Simulation summary

[PBEsol] AlPd₂ (space group Pnma, orthorhombic), r2SCAN structure, axes b < a < c: a-axis ρ₀λ figure of merit in the constant-mean-free-path approximation = 20.6 ×10⁻¹⁶ Ω m², resistivity–mean free path product for transport along b, constant-λ approximation = 11.4 ×10⁻¹⁶ Ω m², ρλ along the c axis at constant λ = 10.8 ×10⁻¹⁶ Ω m², ratio λ/⟨σ⟩ of mean free path to direction-averaged conductivity (constant λ) = 13.1 ×10⁻¹⁶ Ω m²
[r2SCAN+SOC] Ba₃Ge₂N₂ (space group P2₁/m, monoclinic), r2SCAN structure, axes b < a < c (remark: without dispersion, so weakly bound layers or chains may lie too far apart): ratio λ/⟨σ⟩ of mean free path to direction-averaged conductivity (constant λ) = 56.8 ×10⁻¹⁶ Ω m²